## Al7Ir5Y6 (space group P63/mcm)
r²SCAN results
imaginary dielectric function ε_2 (interband only) at 0.5 eV: 64
imaginary dielectric function ε_2 (interband only) at 0.75 eV: 44
imaginary dielectric function ε_2 (interband only) at 1 eV: 25
imaginary dielectric function ε_2 (interband only) at 1.25 eV: 23
imaginary dielectric function ε_2 (interband only) at 1.5 eV: 24
imaginary dielectric function ε_2 (interband only) at 2 eV: 21

## SrMg2Ga (space group P4/nmm)
r²SCAN results
imaginary dielectric function ε_2 (interband only) at 3 eV: 5.4
imaginary dielectric function ε_2 (interband only) at 5 eV: 2.7

## ZnAgPdZr (space group F-43m)
r²SCAN results
imaginary dielectric function ε_2 (interband only) at 3 eV: 10
imaginary dielectric function ε_2 (interband only) at 5 eV: 12

## Ga3Ir4Zr (space group P4/mmm)
r²SCAN results
imaginary dielectric function ε_2 (interband only) at 3 eV: 19
imaginary dielectric function ε_2 (interband only) at 5 eV: 11

## SnAg3Mg (space group Cmcm)
r²SCAN results
imaginary dielectric function ε_2 (interband only) at 0.5 eV: 72
imaginary dielectric function ε_2 (interband only) at 0.75 eV: 53
imaginary dielectric function ε_2 (interband only) at 1 eV: 33
imaginary dielectric function ε_2 (interband only) at 1.25 eV: 26
imaginary dielectric function ε_2 (interband only) at 1.5 eV: 25
imaginary dielectric function ε_2 (interband only) at 2 eV: 18

## Cr2DyGe2 (space group I4/mmm)
r²SCAN results
imaginary dielectric function ε_2 (interband only) at 3 eV: 18
imaginary dielectric function ε_2 (interband only) at 5 eV: 8.3

## Sc6SbP3S2 (space group C2/m)
r²SCAN results
imaginary dielectric function ε_2 (interband only) at 3 eV: 11
imaginary dielectric function ε_2 (interband only) at 5 eV: 8.4

## Pd2Rh4Zr2B (space group I4/mmm)
r²SCAN results
imaginary dielectric function ε_2 (interband only) at 3 eV: 30
imaginary dielectric function ε_2 (interband only) at 5 eV: 8.2

## Mo2LaB6 (space group Immm)
r²SCAN results
imaginary dielectric function ε_2 (interband only) at 3 eV: 10
imaginary dielectric function ε_2 (interband only) at 5 eV: 11

## PdRhZr (space group Cmmm)
r²SCAN results
imaginary dielectric function ε_2 (interband only) at 0.5 eV: 23
imaginary dielectric function ε_2 (interband only) at 0.75 eV: 18
imaginary dielectric function ε_2 (interband only) at 1 eV: 23
imaginary dielectric function ε_2 (interband only) at 1.25 eV: 32
imaginary dielectric function ε_2 (interband only) at 1.5 eV: 30
imaginary dielectric function ε_2 (interband only) at 2 eV: 26

## AlInAu (space group P4/nmm)
r²SCAN results
imaginary dielectric function ε_2 (interband only) at 0.5 eV: 43
imaginary dielectric function ε_2 (interband only) at 0.75 eV: 28
imaginary dielectric function ε_2 (interband only) at 1 eV: 18
imaginary dielectric function ε_2 (interband only) at 1.25 eV: 12
imaginary dielectric function ε_2 (interband only) at 1.5 eV: 9.2
imaginary dielectric function ε_2 (interband only) at 2 eV: 10

## Co4ScBaP4 (space group P4/mmm)
r²SCAN results
imaginary dielectric function ε_2 (interband only) at 0.5 eV: 41
imaginary dielectric function ε_2 (interband only) at 0.75 eV: 39
imaginary dielectric function ε_2 (interband only) at 1 eV: 29
imaginary dielectric function ε_2 (interband only) at 1.25 eV: 20
imaginary dielectric function ε_2 (interband only) at 1.5 eV: 15
imaginary dielectric function ε_2 (interband only) at 2 eV: 11

## Pt9La2Sr (space group R-3m)
r²SCAN results
imaginary dielectric function ε_2 (interband only) at 3 eV: 13
imaginary dielectric function ε_2 (interband only) at 5 eV: 7.6

## CoFe6Si (space group P4/mmm)
r²SCAN results
imaginary dielectric function ε_2 (interband only) at 3 eV: 15
imaginary dielectric function ε_2 (interband only) at 5 eV: 6.6

## CrPd4PtP (space group P4/mmm)
r²SCAN results
imaginary dielectric function ε_2 (interband only) at 0.5 eV: 56
imaginary dielectric function ε_2 (interband only) at 0.75 eV: 42
imaginary dielectric function ε_2 (interband only) at 1 eV: 30
imaginary dielectric function ε_2 (interband only) at 1.25 eV: 27
imaginary dielectric function ε_2 (interband only) at 1.5 eV: 28
imaginary dielectric function ε_2 (interband only) at 2 eV: 28

## NbMoGe (space group Pnma)
r²SCAN results
imaginary dielectric function ε_2 (interband only) at 0.5 eV: 92
imaginary dielectric function ε_2 (interband only) at 0.75 eV: 61
imaginary dielectric function ε_2 (interband only) at 1 eV: 38
imaginary dielectric function ε_2 (interband only) at 1.25 eV: 29
imaginary dielectric function ε_2 (interband only) at 1.5 eV: 26
imaginary dielectric function ε_2 (interband only) at 2 eV: 23

## Al3Zn3Nb (space group R-3m)
r²SCAN results
imaginary dielectric function ε_2 (interband only) at 0.5 eV: 35
imaginary dielectric function ε_2 (interband only) at 0.75 eV: 34
imaginary dielectric function ε_2 (interband only) at 1 eV: 19
imaginary dielectric function ε_2 (interband only) at 1.25 eV: 9.9
imaginary dielectric function ε_2 (interband only) at 1.5 eV: 8.5
imaginary dielectric function ε_2 (interband only) at 2 eV: 12

## AlMg6Ba2 (space group C2/m)
r²SCAN results
imaginary dielectric function ε_2 (interband only) at 0.5 eV: 88
imaginary dielectric function ε_2 (interband only) at 0.75 eV: 57
imaginary dielectric function ε_2 (interband only) at 1 eV: 37
imaginary dielectric function ε_2 (interband only) at 1.25 eV: 30
imaginary dielectric function ε_2 (interband only) at 1.5 eV: 23
imaginary dielectric function ε_2 (interband only) at 2 eV: 16

## YAsS (space group I4/mmm)
r²SCAN results
imaginary dielectric function ε_2 (interband only) at 0.5 eV: 0.29
imaginary dielectric function ε_2 (interband only) at 0.75 eV: 0.51
imaginary dielectric function ε_2 (interband only) at 1 eV: 4.4
imaginary dielectric function ε_2 (interband only) at 1.25 eV: 12
imaginary dielectric function ε_2 (interband only) at 1.5 eV: 6.0
imaginary dielectric function ε_2 (interband only) at 2 eV: 3.3

## V2Ru3Zn (space group P4/mmm)
r²SCAN results
imaginary dielectric function ε_2 (interband only) at 3 eV: 29
imaginary dielectric function ε_2 (interband only) at 5 eV: 11

## MgAg8Ga4 (space group C2/m)
r²SCAN results
imaginary dielectric function ε_2 (interband only) at 3 eV: 9.2
imaginary dielectric function ε_2 (interband only) at 5 eV: 3.5

## AlZr8 (space group I4/mmm)
r²SCAN results
imaginary dielectric function ε_2 (interband only) at 3 eV: 16
imaginary dielectric function ε_2 (interband only) at 5 eV: 7.1

## half-Heusler AgMgAs
r²SCAN results
imaginary dielectric function ε_2 (interband only) at 3 eV: 6.7
imaginary dielectric function ε_2 (interband only) at 5 eV: 14

## Al3Rh2Ca (space group Cmcm)
r²SCAN results
imaginary dielectric function ε_2 (interband only) at 3 eV: 6.8
imaginary dielectric function ε_2 (interband only) at 5 eV: 7.2

## In2Au8Y (space group C2/m)
r²SCAN results
imaginary dielectric function ε_2 (interband only) at 0.5 eV: 100
imaginary dielectric function ε_2 (interband only) at 0.75 eV: 65
imaginary dielectric function ε_2 (interband only) at 1 eV: 45
imaginary dielectric function ε_2 (interband only) at 1.25 eV: 28
imaginary dielectric function ε_2 (interband only) at 1.5 eV: 21
imaginary dielectric function ε_2 (interband only) at 2 eV: 18

## PdBaH4 (space group Cmcm)
r²SCAN results
imaginary dielectric function ε_2 (interband only) at 0.5 eV: 16
imaginary dielectric function ε_2 (interband only) at 0.75 eV: 12
imaginary dielectric function ε_2 (interband only) at 1 eV: 11
imaginary dielectric function ε_2 (interband only) at 1.25 eV: 9.7
imaginary dielectric function ε_2 (interband only) at 1.5 eV: 6.9
imaginary dielectric function ε_2 (interband only) at 2 eV: 2.8

## Cu2YGe2 (space group I4/mmm)
r²SCAN results
imaginary dielectric function ε_2 (interband only) at 3 eV: 13
imaginary dielectric function ε_2 (interband only) at 5 eV: 9.4

## RhZrY (space group Pmmn)
r²SCAN results
imaginary dielectric function ε_2 (interband only) at 0.5 eV: 57
imaginary dielectric function ε_2 (interband only) at 0.75 eV: 43
imaginary dielectric function ε_2 (interband only) at 1 eV: 31
imaginary dielectric function ε_2 (interband only) at 1.25 eV: 25
imaginary dielectric function ε_2 (interband only) at 1.5 eV: 27
imaginary dielectric function ε_2 (interband only) at 2 eV: 18

## La2SrAs3 (space group P-3m1)
r2SCAN+rVV10 results
imaginary dielectric function ε_2 (interband only) at 0.5 eV: 36
imaginary dielectric function ε_2 (interband only) at 0.75 eV: 14
imaginary dielectric function ε_2 (interband only) at 1 eV: 5.7
imaginary dielectric function ε_2 (interband only) at 1.25 eV: 4.0
imaginary dielectric function ε_2 (interband only) at 1.5 eV: 5.5
imaginary dielectric function ε_2 (interband only) at 2 eV: 4.9

## PtRh4Co (space group P4/mmm)
r²SCAN results
imaginary dielectric function ε_2 (interband only) at 0.5 eV: 218
imaginary dielectric function ε_2 (interband only) at 0.75 eV: 105
imaginary dielectric function ε_2 (interband only) at 1 eV: 75
imaginary dielectric function ε_2 (interband only) at 1.25 eV: 55
imaginary dielectric function ε_2 (interband only) at 1.5 eV: 41
imaginary dielectric function ε_2 (interband only) at 2 eV: 30

## ZnPdNiZr (space group F-43m)
r²SCAN results
imaginary dielectric function ε_2 (interband only) at 0.5 eV: 93
imaginary dielectric function ε_2 (interband only) at 0.75 eV: 67
imaginary dielectric function ε_2 (interband only) at 1 eV: 18
imaginary dielectric function ε_2 (interband only) at 1.25 eV: 8.5
imaginary dielectric function ε_2 (interband only) at 1.5 eV: 6.8
imaginary dielectric function ε_2 (interband only) at 2 eV: 12

## In2ZnCu (space group Amm2)
r²SCAN results
imaginary dielectric function ε_2 (interband only) at 0.5 eV: 63
imaginary dielectric function ε_2 (interband only) at 0.75 eV: 75
imaginary dielectric function ε_2 (interband only) at 1 eV: 36
imaginary dielectric function ε_2 (interband only) at 1.25 eV: 32
imaginary dielectric function ε_2 (interband only) at 1.5 eV: 35
imaginary dielectric function ε_2 (interband only) at 2 eV: 24